Simulation summary

## reaction 1/2 [RhCl(CO)2]2(g) + 1/3 H2(g) → Rh(s) + 2 CO(g) + 2/3 HCl(g) + 1/3 Cl(g)
optB88-vdW//rev-vdW-DF2 results
remark: this method missed its lab check, putting depositions too far uphill
reaction free energy with each gas at 1 bar (300 °C): 0.59 eV
reaction free energy with each gas at 1 bar (400 °C): 0.30 eV